MgCd4SeTe4 (R3m)
functional: PET-OMat-S+D3(BJ) (machine-learned potential)
single-crystal elastic constant C44: 9.80 GPa
Poisson's ratio (Voigt–Reuss–Hill average): 0.369
longitudinal sound speed in the polycrystalline material: 3.267 km/s
transverse wave speed c_T in a polycrystalline solid: 1.487 km/s
θ_D from the mean sound velocity: 155.4 K

PoPBr (P3m1)
functional: vdW-DF-cx
single-crystal elastic constant C44: 31.96 GPa
Poisson's ratio (Voigt–Reuss–Hill average): 0.274
longitudinal sound speed in the polycrystalline material: 3.552 km/s
transverse wave speed c_T in a polycrystalline solid: 1.981 km/s
θ_D from the mean sound velocity: 218.9 K

PdCoAu6 (I4/mmm)
functional: EAM (force field)
single-crystal elastic constant C44: 52.66 GPa
Poisson's ratio (Voigt–Reuss–Hill average): 0.406
longitudinal sound speed in the polycrystalline material: 3.562 km/s
transverse wave speed c_T in a polycrystalline solid: 1.419 km/s
θ_D from the mean sound velocity: 190.1 K

ordered Sn1.25Ge0.75Pb (P3m1)
functional: MACE-MPA-0 (machine-learned potential)
single-crystal elastic constant C44: 6.48 GPa
Poisson's ratio (Voigt–Reuss–Hill average): 0.405
longitudinal sound speed in the polycrystalline material: 2.627 km/s
transverse wave speed c_T in a polycrystalline solid: 1.052 km/s
θ_D from the mean sound velocity: 109.2 K